## yttrium hexaboride (YB6) (Pm-3m)
revTPSS results
longitudinal sound velocity: 8.73 km/s
v_T: 4.67 km/s
Debye temp.: 659 K
experiment: Debye temperature 570 K (diffraction, x-ray)